First-principles data

monoclinic HfO₂, defect pair of a titanium-on-hafnium substitution and a missing oxygen atom, charge -1, spin 1/2, on the O site with 3 Hf at a mean 2.08 Å, about C1 symmetry, nucleus: O with 2 Hf at 2.02 to 2.09 Å and 1 Ti at 2.04 Å, 2.04 Å from the atom with the most spin by PBEsol on HSE06 geometries => ¹⁷O Fermi contact term 5.87 MHz, ¹⁷O anisotropic HFCC A_aniso (A∥ = A_iso + 2A_aniso) -1.10 MHz, integrated spin magnetization in the atom's Voronoi volume 0.014 electrons
reaction [MoO₃(OH)]⁻ + C₆H₆O ⇌ [MoO₃(C₆H₅O)]⁻ + H₂O in aqueous solution, ligand, in any protonation state: phenolate by PBE0-D3(BJ)/SMD//B3LYP-D4 with no outer waters (remark: not checked against measurements, and ωB97M-V/SMD's mean absolute error on binding constants is 8.1 log units) => common logarithm of the reaction equilibrium constant at 25 °C -1.9